First-principles data

trigonal Mg2Cd4S3Se3 in P3m1, trigonal, neutral missing selenium atom (V_Se) (next to 1 Cd and 3 Mg), relative to the pure elements, supercell of 48 atoms by HSE06 hybrid DFT (remark: doubtful: it includes the strain energy of another functional's geometry) → ΔEf 3.81 eV
tetragonal Hf5Te4 in I4/m, tetragonal, substitutional platinum on the hafnium site (Pt_Hf) (12-fold site), doped with 4% platinum by r2SCAN meta-GGA → lattice parameter a 10.72 Å, length of lattice vector c 3.769 Å, average of the 12 shortest interatomic distances from the doping site 3.075 Å, change in average atomic volume -0.635 %